Relaxed structures from a DFT study of a Ga dangling bond (backed by three As) near the interface of Al2O3 on In0.5Ga0.5As(110)

They can include metastable forms and reference structures, such as a clean host or a free molecule. Learned potentials proposed many of the starting structures, and made any amorphous part.

A reaction's end (Al60As54Ga30H5In24O90, net moment 1 μB), relaxed in r2SCAN:
263
Lattice="11.849 0 0 0 12.4576 0 0.4713 -0.3127 30.4117" pbc="T T T"
As 1.637 4.196 0.177
As 1.586 8.327 0.177
As 1.632 0.107 0.294
As 7.594 4.35 0.45
Ga 3.038 6.282 0.494
Ga 9.153 2.339 0.64
Ga 8.927 6.41 0.645
As 7.538 8.414 0.618
As 7.812 0.081 0.705
Ga 9.032 10.362 0.661
Ga 2.673 10.404 0.813
Ga 2.801 2.192 0.882
H 8.665 0.216 1.955
In 0.243 4.208 2.414
In 0.243 8.32 2.433
In 0.141 0.064 2.468
In 5.948 0.012 2.597
In 6.028 4.282 2.575
As 4.315 6.238 2.632
As 10.426 6.278 2.57
As 4.346 10.425 2.609
As 10.454 10.374 2.633
As 4.477 2.163 2.65
As 10.455 2.178 2.731
In 5.848 8.31 2.684
As 1.687 0.051 4.625
As 1.696 4.196 4.628
As 7.639 4.191 4.644
Ga 9.011 6.256 4.647
As 1.696 8.331 4.631
As 7.632 8.335 4.612
Ga 8.987 10.428 4.649
As 7.602 0.037 4.659
Ga 3.069 2.126 4.713
Ga 9.004 2.112 4.723
Ga 3.059 6.259 4.726
Ga 3.025 10.428 4.709
In 0.103 0.031 6.71
In 6.046 4.175 6.741
In 11.946 4.161 6.704
As 10.355 6.244 6.726
In 6.048 8.318 6.724
In 11.936 8.329 6.694
As 4.445 10.397 6.723
As 10.349 10.411 6.711
In 6.039 0.023 6.767
As 4.44 2.1 6.773
As 10.345 2.092 6.793
As 4.445 6.247 6.756
As 1.702 0.005 8.79
As 7.63 0.011 8.845
Ga 3.057 2.091 8.837
As 1.688 4.16 8.797
As 7.635 4.154 8.831
Ga 3.054 6.237 8.795
Ga 9.003 6.227 8.816
As 1.688 8.313 8.773
As 7.652 8.309 8.795
Ga 3.065 10.383 8.773
Ga 8.997 10.399 8.786
Ga 8.998 2.082 8.86
As 4.442 6.209 10.83
As 4.465 10.362 10.797
As 10.349 10.377 10.846
In 6.022 0.005 10.921
In 11.963 -0.006 10.879
As 4.423 2.068 10.914
As 10.355 2.068 10.927
In 6.035 4.135 10.913
In 11.968 4.13 10.905
As 10.37 6.21 10.895
In 6.041 8.276 10.864
In 11.96 8.302 10.873
As 1.752 -0.062 12.934
Ga 3.098 6.2 12.882
As 1.746 8.285 12.918
Ga 3.149 10.347 12.864
Ga 8.905 10.38 12.856
As 7.577 0.012 13.023
Ga 3.105 2.028 13.024
Ga 8.967 2.056 12.987
As 1.758 4.116 12.962
As 7.596 4.137 13.027
Ga 8.99 6.197 12.966
As 7.609 8.255 12.96
In 11.843 -0.106 14.869
As 10.255 10.3 14.865
As 4.572 10.402 14.872
As 10.447 2.056 14.977
In 12.036 4.107 15.046
As 4.368 6.176 14.987
As 10.436 6.184 14.997
In 5.994 8.224 15.045
In 11.944 8.343 14.961
In 5.987 4.097 15.136
As 4.446 2.003 15.162
In 6.229 0.001 15.322
Ga 2.603 6.449 16.696
Ga 3.032 10.322 16.743
As 1.596 -0.101 16.924
Ga 8.917 10.261 16.937
Ga 2.793 2.013 17.021
As 7.913 3.839 16.982
Ga 9.023 6.021 17.002
As 7.572 8.057 17.161
As 1.394 8.492 17.164
Ga 9.572 1.779 17.285
As 1.496 4.244 17.325
As 7.811 -0.017 17.453
H 4.009 10.467 17.982
H 7.175 3.988 18.297
O 3.583 6.597 18.33
O 10.331 9.946 18.29
O 10.81 2.768 18.444
O 9.981 5.501 18.847
O 3.404 1.402 18.89
O 10.463 0.43 19.053
O 4.984 4.013 19.124
Al 11.341 4.386 19.077
Al 10.987 11.296 19.213
Al 2.106 0.093 19.285
Al 3.792 5.23 19.391
Al 3.864 7.794 19.586
Al 7.041 8.394 19.605
O 5.161 8.975 19.566
Al 9.745 9.049 19.724
O 8.056 9.821 19.686
O 0.797 11.129 19.732
O 8.763 7.608 19.863
Al 11.168 1.769 19.957
Al 4.03 2.628 19.985
O 6.276 11.504 20.06
O 2.781 4.026 20.225
Al 9.005 5.975 20.245
O 1.109 1.313 20.265
Al 4.857 10.562 20.317
O 3.2 11.232 20.255
O 5.942 2.239 20.393
Al 6.252 3.955 20.376
O 0.717 5.651 20.412
O 2.301 8.315 20.36
O 7.353 5.331 20.529
O 4.525 6.44 20.52
Al 1.888 10.06 20.545
Al 6.322 0.616 20.744
O 10.945 3.554 20.727
O 11.28 8.48 20.678
O 10.077 10.688 20.775
Al 8.109 11.141 20.77
Al 0.791 7.34 20.899
O 8.05 0.466 21.109
O 6.697 7.889 21.377
Al 1.664 4.554 21.486
Al 5.946 6.257 21.595
O 10.676 1.14 21.693
O 3.555 2.085 21.669
Al 1.863 1.726 21.793
O 5.452 4.431 21.903
O 9.829 5.879 21.865
Al 11.175 9.894 21.991
O 5.25 0.351 22.065
O 4.983 10.125 22.09
Al 9.015 1.35 22.23
Al 10.212 4.143 22.233
O 1.184 9.907 22.16
O 7.774 10.415 22.397
O 1.143 3.141 22.517
Al 6.458 9.196 22.533
O 8.744 3.085 22.595
O 2.632 5.376 22.707
O 0.574 7.022 22.711
O 1.418 0.438 22.954
Al 4.83 1.907 22.99
Al 10.632 7.099 22.997
Al 11.471 0.365 23.064
O 5.206 6.524 23.164
O 10.423 8.825 23.201
Al 4.764 11.544 23.226
Al 4.333 4.956 23.329
O 11.045 11.185 23.322
O 8.945 0.376 23.71
O 11.135 4.323 23.711
Al 1.969 9.595 23.717
O 2.895 8.11 23.821
O 6.457 1.9 23.881
Al 1.968 6.548 23.906
Al 7.969 11.323 23.947
O 4.281 3.347 24.042
O 4.097 0.668 24.15
Al 7.596 3.238 24.099
O 3.213 10.826 24.117
O 6.135 8.676 24.165
O 6.269 11.624 24.176
Al 0.471 2.93 24.295
O 11.183 1.497 24.377
Al 4.529 7.574 24.391
Al 2.352 0.504 24.479
O 6.912 4.692 24.629
O 10.128 6.641 24.613
Al 10.729 9.99 24.629
O 2.067 2.178 24.946
O 3.606 5.949 24.905
O 0.686 9.593 24.911
O 8.893 10.222 24.968
Al 9.497 1.224 25.234
Al 6.011 0.598 25.273
O 8.823 2.871 25.339
Al 11.238 5.267 25.253
O 0.917 6.321 25.379
Al 3.697 2.72 25.576
O 12.091 3.777 25.85
Al 6.558 8.428 25.872
O 2.079 -0.257 26.027
O 7.723 0.42 25.96
Al 3.344 10.971 25.958
O 7.53 6.938 26.054
Al 9.279 6.954 26.143
O 4.849 8.048 26.116
O 5.026 1.743 26.335
Al 6.853 5.241 26.263
O 4.957 11.401 26.281
O 10.799 10.279 26.45
Al 3.796 5.526 26.636
O 2.99 3.915 26.737
O 2.585 9.582 26.734
O 10.216 5.589 26.758
Al 0.732 9.814 26.751
Al 8.954 10.018 26.782
O 10.06 1.363 26.892
O 7.129 9.726 26.907
O 5.385 5.328 27.085
Al 1.206 6.716 27.126
Al 8.996 2.988 27.155
Al 1.315 3.579 27.244
O 9.45 8.293 27.274
O 2.918 6.874 27.44
O 7.757 4.273 27.462
Al 3.775 8.473 27.494
O 12.165 8.167 27.561
Al 7.948 0.3 27.737
Al 5.769 10.68 27.673
Al 1.774 0.228 27.85
O 0.956 1.9 27.806
O 0.696 11.22 27.926
O 9.041 11.374 27.938
O 0.746 5.193 27.95
Al 4.976 1.149 28.085
O 3.429 0.441 28.222
O 6.297 -0.181 28.287
Al 11.088 1.745 28.291
O 8.011 1.967 28.275
O 10.415 3.434 28.3
Al 10.86 5.128 28.344
O 4.771 9.5 28.455
Al 10.816 11.305 28.508
Al 10.685 8.172 28.598
Al 6.916 3.309 28.817
O 5.408 2.528 29.024
O 10.936 0.383 29.301
O 10.464 6.533 29.344
O 10.574 9.737 29.425
H 7.308 8.079 29.693
H 4.627 5.998 29.801

A reaction's end (Al60As54Ga30H5In24O90, net moment 1 μB), relaxed in r2SCAN:
263
Lattice="11.849 0 0 0 12.4576 0 0.4713 -0.3127 30.4117" pbc="T T T"
As 1.65 4.193 0.23
As 1.611 8.347 0.227
As 7.346 8.425 0.167
As 1.643 0.086 0.317
As 7.622 4.373 0.453
Ga 9.125 2.319 0.643
Ga 8.819 6.565 0.63
As 7.835 0.048 0.728
Ga 8.916 10.201 0.666
Ga 2.813 2.159 0.95
Ga 2.739 10.425 0.905
Ga 2.729 6.285 0.982
H 8.716 0.142 1.957
In 0.139 0.049 2.487
In 0.178 4.221 2.47
As 10.377 6.295 2.541
In 0.186 8.334 2.493
In 6.081 8.366 2.466
In 5.976 0.015 2.599
In 6.06 4.249 2.554
As 10.42 10.383 2.609
As 4.491 2.156 2.692
As 10.447 2.16 2.73
As 4.451 6.306 2.697
As 4.422 10.391 2.656
As 1.701 0.041 4.632
As 1.71 4.217 4.632
As 7.649 4.197 4.646
Ga 9.019 6.273 4.645
As 1.707 8.336 4.645
As 7.636 8.339 4.596
As 7.621 0.037 4.671
Ga 3.064 2.127 4.736
Ga 9.012 2.115 4.738
Ga 3.056 10.421 4.723
Ga 9.003 10.417 4.657
Ga 3.084 6.279 4.754
In 0.115 0.03 6.718
In 0.109 4.173 6.715
In 6.059 4.174 6.741
As 10.36 6.246 6.728
In 6.06 8.327 6.703
In 11.942 8.329 6.71
As 4.457 10.402 6.742
As 10.36 10.414 6.72
In 6.051 0.027 6.769
As 4.446 2.104 6.785
As 10.364 2.098 6.8
As 4.463 6.251 6.778
As 1.711 0.008 8.798
As 7.64 0.016 8.85
Ga 3.065 2.093 8.849
As 1.698 4.163 8.807
As 7.644 4.154 8.834
Ga 3.06 6.239 8.809
Ga 9.009 6.231 8.817
As 1.697 8.316 8.783
As 7.657 8.311 8.784
Ga 3.072 10.386 8.786
Ga 9.004 10.401 8.789
Ga 9.011 2.085 8.865
As 4.453 6.211 10.837
As 4.474 10.363 10.804
As 10.354 10.379 10.849
In 6.03 0.007 10.924
In 11.968 -0.004 10.883
As 4.432 2.07 10.922
As 10.361 2.07 10.935
In 6.044 4.135 10.916
In 11.972 4.133 10.911
As 10.374 6.213 10.897
In 6.051 8.277 10.857
In 11.963 8.304 10.879
As 1.758 -0.061 12.935
Ga 3.103 6.201 12.885
As 1.752 8.286 12.922
Ga 3.154 10.348 12.868
Ga 8.908 10.382 12.857
As 7.582 0.014 13.026
Ga 3.109 2.031 13.029
Ga 8.972 2.058 12.994
As 1.763 4.117 12.965
As 7.602 4.139 13.031
Ga 8.995 6.198 12.967
As 7.613 8.256 12.957
In 11.846 -0.105 14.867
As 10.258 10.302 14.864
As 4.575 10.403 14.873
As 10.45 2.056 14.984
In 12.038 4.107 15.048
As 4.372 6.176 14.988
As 10.44 6.185 14.998
In 5.997 8.226 15.039
In 11.947 8.345 14.962
In 5.992 4.099 15.14
As 4.449 2.006 15.164
In 6.229 0.003 15.32
Ga 2.606 6.452 16.692
Ga 3.035 10.326 16.742
As 1.598 -0.098 16.92
Ga 8.913 10.262 16.929
Ga 2.793 2.017 17.02
As 7.918 3.834 16.984
Ga 9.023 6.02 17
As 7.572 8.056 17.156
As 1.398 8.496 17.164
Ga 9.583 1.768 17.295
As 1.499 4.249 17.325
As 7.808 -0.018 17.451
H 4.012 10.474 17.981
H 7.177 3.99 18.297
O 3.586 6.6 18.324
O 10.329 9.952 18.279
O 10.816 2.777 18.445
O 9.981 5.508 18.845
O 3.4 1.405 18.89
O 10.461 0.44 19.04
O 4.982 4.014 19.122
Al 11.342 4.395 19.082
Al 10.983 11.303 19.203
Al 2.102 0.097 19.281
Al 3.789 5.232 19.386
Al 3.862 7.796 19.582
Al 7.039 8.399 19.598
O 5.158 8.978 19.562
Al 9.742 9.055 19.713
O 8.052 9.826 19.676
O 0.792 11.135 19.724
O 8.761 7.614 19.857
Al 11.162 1.777 19.958
Al 4.028 2.631 19.985
O 6.27 11.509 20.056
O 2.779 4.03 20.225
Al 9.001 5.982 20.239
O 3.196 11.234 20.25
O 1.103 1.317 20.262
Al 4.853 10.565 20.313
O 5.938 2.241 20.392
Al 6.25 3.958 20.373
O 0.711 5.65 20.407
O 2.298 8.315 20.353
O 7.35 5.336 20.523
O 4.522 6.442 20.516
Al 1.883 10.06 20.533
Al 6.317 0.619 20.744
O 10.933 3.559 20.728
O 11.282 8.487 20.661
O 10.073 10.694 20.762
Al 8.105 11.147 20.76
Al 0.787 7.343 20.892
O 8.045 0.472 21.107
O 6.695 7.893 21.37
Al 1.661 4.559 21.485
Al 5.945 6.261 21.587
O 10.664 1.146 21.689
O 3.551 2.086 21.667
Al 1.859 1.729 21.789
O 5.453 4.434 21.901
O 9.819 5.884 21.861
Al 11.174 9.897 21.976
O 5.247 0.354 22.067
O 1.183 9.91 22.149
O 4.98 10.128 22.087
Al 9.004 1.357 22.234
Al 10.197 4.149 22.232
O 7.767 10.422 22.387
O 1.138 3.145 22.512
Al 6.457 9.199 22.528
O 8.73 3.093 22.602
O 2.63 5.38 22.706
O 0.568 7.023 22.704
O 1.409 0.442 22.949
Al 4.825 1.908 22.99
Al 10.626 7.098 22.992
Al 11.461 0.367 23.057
O 5.208 6.527 23.157
O 10.416 8.825 23.18
Al 4.761 11.546 23.226
Al 4.335 4.959 23.324
O 11.037 11.185 23.305
O 8.936 0.381 23.713
O 11.127 4.332 23.704
Al 1.97 9.598 23.705
O 2.897 8.113 23.81
O 6.45 1.899 23.887
Al 1.964 6.555 23.901
Al 7.963 11.324 23.939
O 4.272 3.35 24.036
O 4.086 0.674 24.148
Al 7.581 3.242 24.113
O 3.214 10.827 24.113
O 6.139 8.678 24.161
O 6.264 11.627 24.179
Al 0.459 2.935 24.282
O 11.175 1.501 24.369
Al 4.534 7.583 24.378
Al 2.342 0.51 24.473
O 10.12 6.647 24.611
Al 10.722 9.982 24.608
O 6.874 4.681 24.66
O 2.055 2.183 24.947
O 3.609 5.957 24.896
O 0.687 9.592 24.892
O 8.881 10.22 24.953
Al 9.493 1.226 25.238
Al 11.229 5.275 25.249
Al 6.01 0.596 25.283
O 8.815 2.873 25.344
O 0.916 6.325 25.38
Al 3.693 2.716 25.569
O 12.077 3.781 25.836
Al 6.561 8.436 25.874
O 2.072 -0.253 26.021
O 7.722 0.423 25.973
Al 3.339 10.975 25.953
O 7.52 6.935 26.059
Al 9.27 6.956 26.144
O 4.844 8.062 26.104
O 5.018 1.745 26.338
Al 6.835 5.243 26.293
O 4.95 11.413 26.288
O 10.795 10.263 26.404
Al 3.784 5.535 26.619
O 2.987 3.921 26.724
O 2.566 9.595 26.731
Al 0.705 9.827 26.739
O 10.212 5.592 26.757
Al 8.967 10.029 26.773
O 10.073 1.377 26.888
O 7.131 9.745 26.897
O 5.364 5.356 27.12
Al 1.196 6.723 27.131
Al 8.994 2.989 27.16
Al 1.307 3.587 27.214
O 9.451 8.302 27.256
O 2.914 6.879 27.444
O 7.74 4.258 27.475
Al 3.763 8.486 27.472
O 12.166 8.179 27.571
Al 7.947 0.29 27.749
Al 5.768 10.677 27.678
Al 1.763 0.239 27.825
O 0.957 1.92 27.814
O 0.748 5.187 27.948
O 0.659 11.248 27.922
O 9.069 11.384 27.942
Al 4.967 1.151 28.088
O 3.409 0.463 28.227
O 6.291 -0.181 28.293
Al 11.086 1.76 28.291
O 8.031 1.953 28.292
O 10.411 3.444 28.307
Al 10.856 5.14 28.352
O 4.746 9.509 28.444
Al 10.663 8.182 28.595
Al 10.811 11.324 28.601
Al 6.938 3.284 28.849
O 5.413 2.527 29.027
O 10.939 0.427 29.343
O 10.491 6.548 29.342
H 5.121 6.027 29.36
O 10.595 9.734 29.446
H 5.258 6.531 29.899

A reaction's end (Al60As54Ga30H5In24O90, net moment 1 μB), relaxed in r2SCAN:
263
Lattice="11.849 0 0 0 12.4576 0 0.4713 -0.3127 30.4117" pbc="T T T"
H 6.173 5.782 0.025
As 1.643 4.145 0.145
As 1.585 8.278 0.187
As 7.357 8.443 0.179
As 1.627 0.011 0.306
As 7.257 4.753 0.344
Ga 9.229 1.832 0.539
Ga 3.04 6.242 0.512
Ga 8.876 6.647 0.636
Ga 8.933 10.147 0.742
As 7.703 12.328 0.736
Ga 2.711 10.33 0.829
Ga 2.756 2.119 0.873
H 8.558 0.057 1.985
In 0.213 4.153 2.356
In 0.234 8.252 2.438
As 10.396 6.22 2.518
In 6.042 8.258 2.457
In 0.187 12.396 2.51
As 4.436 2.113 2.64
In 5.977 4.226 2.608
As 4.354 6.253 2.629
As 4.385 10.296 2.614
As 10.444 10.302 2.649
As 10.493 2.06 2.676
In 5.869 12.41 2.676
As 1.723 -0.026 4.646
As 7.658 4.126 4.611
As 1.681 4.162 4.579
Ga 9.017 6.218 4.616
As 1.686 8.277 4.634
As 7.62 8.271 4.577
As 7.6 -0.037 4.666
Ga 8.997 2.031 4.665
Ga 3.046 2.086 4.708
Ga 3.068 6.227 4.696
Ga 3.055 10.339 4.702
Ga 8.99 10.341 4.658
In 0.106 -0.026 6.706
As 10.351 2.043 6.737
In 6.057 4.123 6.713
In 11.95 4.12 6.672
As 4.444 6.188 6.736
As 10.35 6.192 6.706
In 6.052 8.256 6.69
In 11.929 8.279 6.695
As 4.457 10.338 6.725
As 10.346 10.362 6.718
In 6.032 -0.024 6.77
As 4.436 2.058 6.758
As 1.705 -0.037 8.784
As 7.632 -0.028 8.839
Ga 9.004 2.04 8.821
Ga 3.057 2.051 8.826
As 1.684 4.117 8.776
As 7.639 4.111 8.809
Ga 3.058 6.189 8.778
Ga 9.005 6.186 8.8
As 1.692 8.266 8.765
As 7.649 8.263 8.774
Ga 3.067 10.338 8.767
Ga 8.993 10.354 8.784
As 4.445 6.172 10.816
In 6.045 8.239 10.848
As 4.469 10.328 10.79
As 10.35 10.341 10.84
In 6.023 -0.026 10.914
In 11.965 -0.042 10.871
As 4.423 2.035 10.904
As 10.357 2.033 10.899
In 6.04 4.098 10.895
In 11.97 4.096 10.889
As 10.371 6.175 10.882
In 11.963 8.266 10.864
Ga 8.907 10.353 12.848
As 1.754 -0.088 12.927
Ga 3.103 6.172 12.871
As 7.609 8.228 12.949
As 1.75 8.257 12.909
Ga 3.153 10.32 12.858
As 7.58 -0.014 13.015
Ga 3.106 2.004 13.015
Ga 8.973 2.03 12.97
As 1.758 4.09 12.95
As 7.6 4.11 13.011
Ga 8.992 6.17 12.953
In 11.848 -0.121 14.865
In 11.943 8.321 14.947
As 10.26 10.284 14.854
As 4.572 10.383 14.868
As 10.451 2.041 14.968
In 12.041 4.091 15.039
As 4.373 6.156 14.978
As 10.434 6.164 14.989
In 5.999 8.206 15.037
In 5.996 4.079 15.125
As 4.45 1.988 15.152
In 6.231 -0.016 15.313
Ga 2.613 6.444 16.689
Ga 3.025 10.306 16.735
As 1.604 -0.103 16.92
Ga 8.922 10.255 16.923
Ga 2.801 2.014 17.014
As 7.919 3.829 16.978
Ga 9.025 6.014 17
As 7.577 8.049 17.159
As 1.387 8.477 17.152
Ga 9.583 1.772 17.286
As 1.502 4.243 17.32
As 7.816 -0.025 17.442
H 3.994 10.435 17.981
H 7.173 3.976 18.289
O 3.593 6.608 18.324
O 10.34 9.955 18.274
O 10.813 2.781 18.444
O 9.986 5.51 18.849
O 3.412 1.415 18.889
O 10.472 0.444 19.041
O 4.99 4.028 19.125
Al 11.347 4.397 19.077
Al 10.996 11.307 19.194
Al 2.114 0.107 19.281
Al 3.797 5.245 19.392
Al 3.874 7.808 19.577
Al 7.051 8.404 19.602
O 5.172 8.99 19.567
Al 9.753 9.063 19.71
O 8.061 9.833 19.669
O 0.804 11.143 19.724
O 8.775 7.622 19.868
Al 11.176 1.782 19.954
Al 4.037 2.643 19.984
O 6.282 11.523 20.056
O 2.788 4.041 20.229
Al 9.014 5.988 20.248
O 3.21 11.247 20.248
O 1.117 1.327 20.264
O 2.312 8.329 20.35
Al 4.866 10.577 20.317
O 5.951 2.257 20.395
Al 6.256 3.974 20.378
O 0.726 5.666 20.411
O 7.36 5.346 20.53
O 4.532 6.457 20.518
Al 1.898 10.072 20.532
Al 6.333 0.634 20.744
O 10.958 3.568 20.73
O 11.299 8.501 20.656
Al 8.115 11.157 20.75
O 10.081 10.701 20.754
Al 0.801 7.357 20.894
O 8.062 0.481 21.104
O 6.705 7.903 21.376
Al 1.671 4.572 21.49
Al 5.952 6.275 21.596
O 10.684 1.154 21.69
O 3.564 2.1 21.67
Al 1.871 1.745 21.791
O 5.456 4.451 21.904
O 9.84 5.89 21.87
Al 11.188 9.909 21.965
O 5.27 0.373 22.072
O 1.197 9.926 22.148
O 4.992 10.146 22.092
Al 9.025 1.362 22.23
Al 10.228 4.156 22.238
O 7.774 10.433 22.378
O 1.151 3.158 22.523
Al 6.465 9.209 22.531
O 8.76 3.098 22.599
O 2.636 5.396 22.713
O 0.581 7.041 22.709
O 1.43 0.456 22.953
Al 4.841 1.93 22.991
Al 10.64 7.109 23.001
Al 11.483 0.378 23.058
O 5.213 6.547 23.166
O 10.427 8.837 23.171
Al 4.778 11.565 23.23
Al 4.337 4.982 23.33
O 11.043 11.199 23.292
O 8.947 0.393 23.715
O 11.144 4.342 23.724
Al 1.982 9.62 23.705
O 2.906 8.135 23.817
O 6.469 1.925 23.891
Al 1.975 6.575 23.911
Al 7.975 11.332 23.926
O 4.291 3.373 24.044
O 4.104 0.689 24.145
Al 7.618 3.258 24.103
O 3.229 10.845 24.123
O 6.148 8.697 24.168
O 6.282 11.647 24.185
Al 0.479 2.95 24.306
O 11.197 1.508 24.377
Al 4.541 7.605 24.394
Al 2.363 0.527 24.475
O 6.944 4.721 24.621
O 10.141 6.671 24.626
Al 10.729 9.993 24.591
O 3.612 5.982 24.907
O 0.705 9.628 24.895
O 8.878 10.23 24.947
O 2.077 2.198 24.955
Al 9.514 1.233 25.237
Al 6.032 0.626 25.273
O 8.846 2.881 25.342
Al 11.244 5.292 25.268
O 0.921 6.351 25.388
Al 3.706 2.752 25.578
O 12.099 3.797 25.868
Al 6.571 8.47 25.883
O 2.074 -0.241 26.022
O 7.739 0.454 25.982
Al 3.35 10.989 25.962
O 7.54 6.973 26.06
O 4.844 8.117 26.117
Al 9.291 6.994 26.16
O 5.025 1.756 26.331
Al 6.866 5.273 26.253
O 4.958 11.428 26.297
O 10.792 10.282 26.369
Al 3.8 5.569 26.639
O 3.004 3.95 26.739
Al 0.686 9.89 26.744
O 10.21 5.608 26.77
O 2.551 9.653 26.787
Al 8.992 10.062 26.774
O 10.102 1.393 26.892
O 7.151 9.778 26.909
O 5.394 5.37 27.066
Al 1.2 6.777 27.134
Al 9.014 3.011 27.155
Al 1.335 3.634 27.263
O 9.466 8.337 27.28
O 7.746 4.258 27.433
O 2.918 6.919 27.433
Al 3.761 8.521 27.503
O 12.166 8.234 27.568
Al 5.778 10.692 27.685
Al 1.775 0.267 27.805
Al 7.943 0.315 27.752
O 0.971 1.932 27.811
O 0.564 11.369 27.928
O 0.753 5.241 27.952
O 9.098 11.431 27.958
Al 4.965 1.146 28.072
O 3.413 0.461 28.23
O 6.301 -0.164 28.296
Al 11.114 1.817 28.256
O 8.063 1.973 28.307
O 10.42 3.472 28.337
Al 10.868 5.177 28.364
O 4.756 9.539 28.468
Al 10.685 8.233 28.616
Al 10.777 11.4 28.714
Al 6.919 3.286 28.781
O 5.413 2.522 28.997
O 10.514 6.59 29.349
O 10.826 0.581 29.455
O 10.608 9.783 29.484
H 4.581 5.958 29.773
